orthorhombic Ca2MnNi4Ge3 in C222, substitutional Y impurity at the Ca site (Y_{Ca}), substituted fraction x = 1/6 by r2SCAN (remark: not the ground state) → ΔE_sub -0.91 eV
tetragonal TiAu3Zn2 in P4/mmm, substitutional Li impurity at the Zn site (Li_{Zn}), substituted fraction x = 1/8 by PBEsol → ΔE_sub -0.66 eV
trigonal Sc3PtAu2In3 in P31m, substitutional Cd impurity at the Au site (Cd_{Au}), substituted fraction x = 1/6 by MACE-MPA-0 (machine-learned potential) → ΔE_sub 1.16 eV
rhombohedral EuAl3B4O12 in R32, substitutional F impurity at the O site (F_{O}) (site 2 of 3), substituted fraction x = 1/24 by PBEsol → ΔE_sub -0.72 eV
orthorhombic FeAl6 in Cmcm, substitutional Ge impurity at the Al site (Ge_{Al}) (site 2 of 3), substituted fraction x = 1/24 by BEEF-vdW (remark: doubtful: it includes the strain energy of another functional's geometry) → ΔE_sub 0.70 eV
tetragonal MgY2Te4 in I4_1/amd, substitutional Bi impurity at the Te site (Bi_{Te}), substituted fraction x = 1/16 by PET-OMat-S (machine-learned potential) → ΔE_sub 2.32 eV
trigonal Ge2As2Te5 in P-3m1, substitutional Ir impurity at the Ge site (Ir_{Ge}), substituted fraction x = 1/8 by optB86b-vdW (remark: doubtful: it includes the strain energy of another functional's geometry) → ΔE_sub 0.66 eV
monoclinic GaAl4NAs4 in Cm, substitutional Te impurity at the As site (Te_{As}) (site 1 of 4), substituted fraction x = 1/20 by PET-MAD-S 1.6 (machine-learned potential) → ΔE_sub 0.31 eV